DFT-r2SCAN predicts that Au4InSb3O8 (space group R-3m) has an electron effective mass of 0.47 electron masses. DFT-HSE06 gives Cs$_2$TeI$_4$ (space group I4/mmm, #139) an electron effective mass of 0.59 electron masses. DFT-PBEsol gives Cs$_2$GeI$_4$ (space group I4/mmm, #139) an electron effective mass of 0.14 electron masses. r2SCAN+D4 predicts that Rb$_2$TeO$_2$F$_4$ (space group C2/m, #12) has an electron effective mass of 0.82 electron masses. LAK predicts that Na$_3$LiB$_4$C$_4$ (space group P-6m2, #187) has an electron effective mass of 0.30 electron masses. DFT (LDA) gives a two-dimensional crystal of InGaSe$_2$ (space group P3m1, #156) (2 layers) an electron effective mass of 0.14 electron masses. DFT-PBEsol predicts that MgZnHfO$_4$ (space group Cm, #8) has an electron effective mass of 0.40 electron masses. DFT-r2SCAN predicts that BaMg2Ti2O7 (space group Cmm2) (remark: doubtful) has an electron effective mass of 1.28 electron masses. DFT-HSE06 gives RbInSeS (space group P2/m, #10) an electron effective mass of 0.19 electron masses. DFT-r2SCAN gives InGaS$_3$ (space group Cc, #9) an electron effective mass of 0.26 electron masses. r2SCAN+rVV10 predicts that a two-dimensional crystal of Tl$_2$O (dithallium oxide) (space group R-3m, #166) (1 layer) has an electron effective mass of 0.15 electron masses. HSE06+D3(BJ) gives a two-dimensional crystal of La$_2$PbI$_2$ (space group P-3m1, #164) (3 layers) an electron effective mass of 0.25 electron masses. rVV10 gives gamma-palladous chloride an electron effective mass of 0.63 electron masses. DFT-HSE06 gives Ba2SrCaSe3S (space group P1) an electron effective mass of 0.41 electron masses. DFT (LDA) predicts that Na$_2$HOBr (space group P2$_1$/m, #11) has an electron effective mass of 0.34 electron masses. DFT (LDA) predicts that BNbO$_4$ (space group F-43m, #216) (remark: doubtful) has an electron effective mass of 2.64 electron masses.